| formula | space group | case | functional | remark | ΔE vs. the undeformed cell [meV/atom] |
|---|---|---|---|---|---|
| Cu15Al4 | P4/mmm | +3% biaxial strain in the (001) plane | r²SCAN | doubtful | 8.347 |
| H3MnNa | Pm-3m, cubic | (111) biaxial strain, ε = -1.5% | MS2 | not the ground state; doubtful: it includes the strain energy of another functional's geometry | 3.848 |